Computed values

formula; case; method; remark; shortest Al–Ru bond length [Å]; longest Al–Ru bond [Å]; minimum Al–Al bond length [Å]; Al-Al bond length (max) [Å]; Al(surface)-Si(adsorbate) bond distance [Å]
bare, unpassivated (110) RuAl; "surface Al atom (bonded to 6 Ru and 3 Al, and to Si of the adsorbate; 0.1 Å below the adsorbate-free surface's top heavy atom; one of 2 alike) beside intact adsorbed SiH3, θ = 1.00 nm⁻²"; r2SCAN+rVV10; "partly dissociated, with a bond stretched by over 18%; at best metastable, as a reacted form is lower"; 2.45; 2.59; 2.84; 2.91; 2.60